| Crystal | System | Functional | Remark | Shortest bond from adsorbate Cl to surface Zn [Å] | Shortest bond from adsorbate Al to surface O [Å] | Largest change in Al-Cl bond length on adsorption [Å] | Largest change in Al-C bond length on adsorption [Å] | Largest change in C-H bond length on adsorption [Å] |
|---|---|---|---|---|---|---|---|---|
| AlMe2Cl adsorbed on hydroxylated wurtzite ZnO(0001), with 5.6 bridging OH per nm² | coverage 0.92 per nm², intact | r²SCAN+rVV10 | the slab has an unscreened polarization field; at best metastable, as a reacted form is lower in r2SCAN+rVV10; a bond of the surface opens | 2.40 | 1.77 | 0.197 | 0.049 | 0.012 |